Formula	System	Theory	Remark	Nuclear quadrupole coupling constant C_Q of ⁶⁷Zn [MHz]	Asymmetry parameter of the nuclear quadrupole interaction
amorphous-phase InGaZnO₄	Zn atom (bonded to 4 O; 2.85 Å from the defect) at an O vacancy (charge 0; the missing O was bonded to 2 Ga and 1 Zn; nearest metals Ga at 1.4 Å, Ga at 1.5 Å, Zn at 2.8 Å, In at 2.9 Å and In at 3.4 Å)	r²SCAN	such values missed their lab check; a learned potential made the glass; includes a lasting rearrangement of the glass	16.1	0.73